| compound | space group | system | method | mean density of states in a window of roughly ±0.4 eV centred on EF [states/eV per atom] | maximum site-projected spin moment [Bohr magnetons] |
|---|---|---|---|---|---|
| FeSb | P63/mmc | spins alternating (10-10) planes | LAK | 0.678 | 2.391 |